DFT results

## MoSi2 [I4/mmm], free-standing 0.59 nm thick (101) film, 6 atomic layers, both faces Si-terminated and cut 0.99 Å above the next Mo layer, with 7.4 O atoms/nm² adsorbed in an ordered layer on the top face, 300 K, current along [1-1-1]
RPBE on rescaled r2SCAN geometries results
remark: not checked against measurements
Sharvin conductance per unit width: 3.25 G₀/nm
ballistic conductance per unit area: 0.421 ×10¹⁵ S/m²
Sharvin conductance per unit area relative to the bulk value: 2.90
conductivity relative to bulk at the same constant relaxation time: 0.928
ballistic conductance normalised by that of the bare film for the same transport direction: 0.708

## Al3Sc [Pm-3m], free-standing 1.89 nm thick (111) film, 8 atomic layers, 300 K, current along [1-21]
r²SCAN results
remark: not checked against measurements
Sharvin conductance per unit width: 9.22 G₀/nm
ballistic conductance per unit area: 0.378 ×10¹⁵ S/m²
Sharvin conductance per unit area relative to the bulk value: 0.673
conductivity relative to bulk at the same constant relaxation time: 0.378

## IrAl [Pm-3m], freestanding 1.95 nm (100) film, 13 atomic planes, both outermost planes Al, [010] transport at 300 K
RPBE on rescaled r2SCAN geometries results
remark: not checked against measurements; the relaxation wasn't fully converged
Sharvin conductance per unit width: 10.6 G₀/nm
ballistic conductance per unit area: 0.418 ×10¹⁵ S/m²
Sharvin conductance per unit area relative to the bulk value: 1.21
conductivity relative to bulk at the same constant relaxation time: 0.993
ratio of majority-spin to total ballistic conductance: 59 %

## NiSi [Pnma], freestanding 0.84 nm (001) film, conduction along [010] at 300 K, slab of 12 atomic layers cleaved to leave Si 0.59 Å above the underlying Ni plane on each face, ordered array of 5.9 N adatoms per nm² on the upper face
PBEsol on rescaled r2SCAN geometries results
remark: not checked against measurements
ballistic-limit G/W (chemical potential shift Δμ = -0.2 eV): 7.04 G₀/nm
ballistic-limit G/W (chemical potential shift Δμ = -0.1 eV): 7.24 G₀/nm
ballistic-limit G/W (chemical potential shift Δμ = +0.1 eV): 7.18 G₀/nm
ballistic-limit G/W (chemical potential shift Δμ = +0.2 eV): 7.08 G₀/nm

## Ir [Fm-3m], freestanding 1.36 nm (110) film, at 300 K, for charge transport in the [1-10] direction in a slab of 10 atomic planes
r²SCAN results
remark: not checked against measurements
Sharvin conductance per unit width: 27.0 G₀/nm
ballistic conductance per unit area: 1.54 ×10¹⁵ S/m²
Sharvin conductance per unit area relative to the bulk value: 0.766
conductivity relative to bulk at the same constant relaxation time: 0.524

## RuAl [Pm-3m], free-standing 1.81 nm thick (111) film, 21 atomic layers, both faces Al-terminated, 300 K, current along [1-21]
RPBE on rescaled r2SCAN geometries results
remark: not checked against measurements
ballistic-limit G/W (chemical potential shift Δμ = -0.2 eV): 20.6 G₀/nm
ballistic-limit G/W (chemical potential shift Δμ = -0.1 eV): 20.5 G₀/nm
ballistic-limit G/W (chemical potential shift Δμ = +0.1 eV): 17.4 G₀/nm
ballistic-limit G/W (chemical potential shift Δμ = +0.2 eV): 15.3 G₀/nm

## Os [P63/mmc], freestanding 1.08 nm (0001) film, at 300 K, for charge transport in the [11-20] direction in a slab of 5 atomic planes
r²SCAN results
remark: not checked against measurements
Sharvin conductance per unit width: 21.9 G₀/nm
ballistic conductance per unit area: 1.57 ×10¹⁵ S/m²
Sharvin conductance per unit area relative to the bulk value: 1.34
conductivity relative to bulk at the same constant relaxation time: 1.08

## Al [Fm-3m], free-standing 1.38 nm thick (111) film, 6 atomic layers, 300 K, current along [1-21]
RPBE on rescaled r2SCAN geometries results
remark: not checked against measurements
Sharvin conductance per unit width: 25.1 G₀/nm
ballistic conductance per unit area: 1.38 ×10¹⁵ S/m²
Sharvin conductance per unit area relative to the bulk value: 0.934
conductivity relative to bulk at the same constant relaxation time: 0.778

## Cu [Fm-3m], freestanding 1.07 nm (100) film, 6 atomic layers thick, top surface covered by an ordered fluorine overlayer at 7.8 atoms nm⁻², T = 300 K, current ∥ [011]
RPBE on rescaled r2SCAN geometries results
remark: not checked against measurements
ballistic-limit G/W (chemical potential shift Δμ = -0.2 eV): 9.78 G₀/nm
ballistic-limit G/W (chemical potential shift Δμ = -0.1 eV): 7.89 G₀/nm
ballistic-limit G/W (chemical potential shift Δμ = +0.1 eV): 10.5 G₀/nm
ballistic-limit G/W (chemical potential shift Δμ = +0.2 eV): 12.4 G₀/nm

## Mo [Im-3m], freestanding 0.63 nm (100) film, 4 atomic layers thick, top surface covered by an ordered chlorine overlayer at 10.1 atoms nm⁻², T = 300 K, current ∥ [011]
r²SCAN results
remark: not checked against measurements; the adsorbed atoms are so close that they probably repel and overlap
ballistic-limit G/W (chemical potential shift Δμ = -0.2 eV): 7.31 G₀/nm
ballistic-limit G/W (chemical potential shift Δμ = -0.1 eV): 5.77 G₀/nm
ballistic-limit G/W (chemical potential shift Δμ = +0.1 eV): 6.54 G₀/nm
ballistic-limit G/W (chemical potential shift Δμ = +0.2 eV): 7.41 G₀/nm

## TaN [P-6m2], freestanding 0.44 nm (11-20) film, at 300 K, for charge transport in the [1-100] direction in a slab of 3 atomic planes
r²SCAN results
remark: not checked against measurements; magnetic here, unlike the bulk, perhaps spuriously
Sharvin conductance per unit width: 2.77 G₀/nm
ballistic conductance per unit area: 0.487 ×10¹⁵ S/m²
Sharvin conductance per unit area relative to the bulk value: 13.6
conductivity relative to bulk at the same constant relaxation time: 14.6
ratio of majority-spin to total ballistic conductance: 35 %

## Ta [Im-3m], free-standing 0.5 nm thick (100) film, 3 atomic layers, 300 K, current along [011]
PBEsol + non-self-consistent spin-orbit coupling on rescaled r2SCAN geometries results
remark: not checked against measurements
Sharvin conductance per unit width: 6.46 G₀/nm
ballistic conductance per unit area: 1.02 ×10¹⁵ S/m²
Sharvin conductance per unit area relative to the bulk value: 0.563
conductivity relative to bulk at the same constant relaxation time: 0.426

## Ru [P63/mmc], freestanding 0.47 nm (10-10) film, conduction along [1-210] at 300 K, 4 layers of atoms, each face ending in Ru and cut 0.78 Å above the layer beneath
PBEsol + non-self-consistent spin-orbit coupling on rescaled r2SCAN geometries results
remark: not checked against measurements
Sharvin conductance per unit width: 8.69 G₀/nm
ballistic conductance per unit area: 1.44 ×10¹⁵ S/m²
Sharvin conductance per unit area relative to the bulk value: 0.990
conductivity relative to bulk at the same constant relaxation time: 0.619

## Rh [Fm-3m], freestanding 0.66 nm (111) film, 3 atomic layers thick, top surface covered by an ordered nitrogen overlayer at 8 atoms nm⁻², T = 300 K, current ∥ [1-21]
RPBE on rescaled r2SCAN geometries results
remark: not checked against measurements; functionals differ widely on its moments
ballistic-limit G/W (chemical potential shift Δμ = -0.2 eV): 12.6 G₀/nm
ballistic-limit G/W (chemical potential shift Δμ = -0.1 eV): 12.4 G₀/nm
ballistic-limit G/W (chemical potential shift Δμ = +0.1 eV): 11.0 G₀/nm
ballistic-limit G/W (chemical potential shift Δμ = +0.2 eV): 11.6 G₀/nm

## TaAs [I41md], freestanding 1.76 nm (001) film, 12-atomic-layer slab, asymmetrically terminated with tantalum on top, at 300 K, conduction along the high-conductance in-plane <100> axis
RPBE on rescaled r2SCAN geometries results
remark: not checked against measurements
ballistic-limit G/W (chemical potential shift Δμ = -0.2 eV): 8.93 G₀/nm
ballistic-limit G/W (chemical potential shift Δμ = -0.1 eV): 8.15 G₀/nm
ballistic-limit G/W (chemical potential shift Δμ = +0.1 eV): 5.26 G₀/nm
ballistic-limit G/W (chemical potential shift Δμ = +0.2 eV): 4.85 G₀/nm

## CoSi2 [Fm-3m], freestanding 1.24 nm (100) film, 9 atomic layers, Si-terminated on both sides, ordered H adlayer of 7.1 atoms/nm² on the top surface, T = 300 K, transport along [011]
r²SCAN results
remark: not checked against measurements
ballistic-limit G/W (chemical potential shift Δμ = -0.2 eV): 13.2 G₀/nm
ballistic-limit G/W (chemical potential shift Δμ = -0.1 eV): 13.3 G₀/nm
ballistic-limit G/W (chemical potential shift Δμ = +0.1 eV): 11.9 G₀/nm
ballistic-limit G/W (chemical potential shift Δμ = +0.2 eV): 11.2 G₀/nm